DFT results

Crystal, System, Method, Remark, Lower end of the estimated range of log10 of the TiN(100) versus Al₂O₃ uptake-rate ratio at 150 °C, "log10 of the TiN(100)/Al₂O₃ uptake rate ratio, upper limit, at 150 °C"
adsorbate-free TiN(100) paired with non-crystalline Al₂O₃ bearing 7.2 OH per square nanometre, "initial uptake of tetrakis(dimethylamido)molybdenum after the inhibitor aniline (100 Pa; a full layer wherever it stays), precursor pressure of 10 Pa", transition-state theory on r²SCAN+rVV10 (no better than guessing on published processes), "this method missed its lab check on sticking probabilities; first steps on ideal surfaces, not a film's selectivity; one patch of a glass that a learned potential made; the limits are for a further step that takes 1 s or no time; the slab has a lower form; this approach missed its lab check on selectivity; uptake on TiN(100) is rough", -54.1, -52.7